Computed values

Within HSE06 hybrid DFT, InAlO3 (R3c) is found to have a calculated least direct gap of 4.12 eV and a calculated band gap with spin-orbit coupling of 4.12 eV.